The (001) surface of rock-salt YbS (Fm-3m) (17.0 Å film) was studied in PBE+D3(BJ) (remark: 4f levels left out), where its ionisation energy equals 4.95 eV.
Within B3LYP, chalcopyrite CuAlS2 (I-42d) is found to have a calculated largest energy gap near the Fermi level of 3.404 eV and a calculated energy separation between the highest filled and lowest empty states of 3.404 eV. When it is measured, the band gap is 3.5 eV (chalcopyrite, direct).
A neutral sulfur antisite on the rhenium site in ReSTe (I-4m2, #119) (24-atom host supercell) was studied in GGA-PBEsol (remark: doubtful), where its net spin magnetic moment per cell equals 0.428 μ_B and its largest single-site spin moment (m_max) equals 0.111 μ_B.
The (100) surface of AlSnN2Br (I-4m2) (7.4 Å film) was studied in GGA-PBEsol, where its specific surface energy equals 0.72 J/m2.